Sn3Zn4Hg4PbO16 (space group P2), (001) surface by r2SCAN => surface energy 0.78 J/m²
Ta2CuNa3Sb2O12 (space group P42/n), (100) surface by r2SCAN (remark: may be polar) => surface energy 1.21 J/m²
BeZnGa4SnGeP8 (space group Pmn21), (120) surface by r2SCAN => surface energy 0.73 J/m²
SiO2 (space group Pn-3m), (211) surface by r2SCAN => surface energy 1.31 J/m²; vs experiment: SiO2 (phase not stated): mean surface energy = 0.287 J/m² (surface free energy in vacuo)
W9Nb (space group Cmmm), (010) surface by r2SCAN => surface energy 3.45 J/m²
Sr2BeSi2O7 (space group P-421m), (100) surface by r2SCAN => surface energy 1.20 J/m²
Ga6ZnGeP8 (space group P-42m), (110) surface by r2SCAN => surface energy 0.91 J/m²
IrOsEr (space group Imma), (013) surface by r2SCAN => surface energy 2.35 J/m²
Ta4CuNa7Sb4O24 (space group P-4), (201) surface by r2SCAN (remark: may be polar) => surface energy 1.34 J/m²
Ta2CuNaO6 (space group P42/nmc), (001) surface by r2SCAN => surface energy 1.26 J/m²
indium monosulfide (space group Fm-3m), (331) surface by r²SCAN+rVV10 (remark: perhaps lowered by a distortion) => surface energy 0.17 J/m²
NiZr3Y3Sb2 (space group P-62m), (11-21) surface, no spin by PBEsol => surface energy 1.32 J/m²
RhCoFeMn (space group F-43m), (110) surface by r2SCAN => surface energy 2.34 J/m²
V5B6 (space group Pmma), (112) surface by r2SCAN => surface energy 3.28 J/m²
Ta4CuNa3O12 (space group P42/nmc), (001) surface by r2SCAN => surface energy 1.85 J/m²
Zr3W2GaC4 (space group P63/mmc), (10-17) surface by r2SCAN => surface energy 2.24 J/m²
TiW2B6 (space group R-3m), (10-17) surface by r2SCAN => surface energy 2.56 J/m²
Zr3MgN (space group Pm-3m), (110) surface by r2SCAN => surface energy 2.05 J/m²
TlCuTiTe3 (space group P21/m), (100) surface by r2SCAN => surface energy 0.17 J/m²
Ir3ErB2 (space group P6/mmm), (11-21) surface by r2SCAN => surface energy 1.99 J/m²
LuIr3Ga2 (space group P6/mmm), (20-21) surface by PBEsol => surface energy 1.64 J/m²
AlScLa2O6 (space group I4/m), (100) surface by r2SCAN => surface energy 1.23 J/m²
Ti3P (space group Pnma), (111) surface by PBEsol => surface energy 2.38 J/m²
Cr3ZnO4 (space group Cm), (001) surface by r2SCAN (remark: perhaps lowered by a distortion) => surface energy 0.69 J/m²
CuBaSi2BS7 (space group P31), (01-11) surface by r2SCAN (remark: may be polar) => surface energy 0.46 J/m²
Be4RhNi4Si (space group P4/m), (210) surface, no spin by r2SCAN => surface energy 2.42 J/m²
Mg6CdZnO8 (space group P4/mmm), (100) surface by r2SCAN => surface energy 0.85 J/m²
olivine-type cadmium orthogermanate, (201) surface by r2SCAN => surface energy 1.00 J/m²
Tl2Ge2O7 (space group C2/m), (001) surface by r2SCAN (remark: may be polar) => surface energy 1.99 J/m²
AlNi4Th (space group Cmmm), (100) surface, no spin by r2SCAN => surface energy 1.91 J/m²
ZrNi2Be3 (space group Cmmm), (221) surface, no spin by r2SCAN => surface energy 2.49 J/m²
FeB-type YPt (space group Pnma), (210) surface by r2SCAN => surface energy 1.15 J/m²